crystal	space group	functional	result
InLiSeS	R3m	r²SCAN+rVV10	magnetization M 0.00 Bohr magnetons per atom
CsNa₂As₄ (cesium sodium arsenide)	P4/mmm	DFT (r2SCAN)	heat of formation -0.25 eV/atom
AlCr₂V₃O₁₂ (aluminum chromium vanadium oxide)	C2/m	r²SCAN+U, with HSE06's ε∞	maximum phonon frequency ω_max at Γ (with NAC) 1008 cm⁻¹; birefringence Δn at zero frequency 4.63
K-Au compound KAu₅	P6/mmm	phonons alone in r²SCAN, at 300 K	r2SCAN electron mean free path at 300 K 16.0 nm